First-principles data

According to TASK, Ga2 O7 Si2 [C2/m, monoclinic] has an orientationally averaged effective hole mass (harmonic average) of 1.784 mₑ.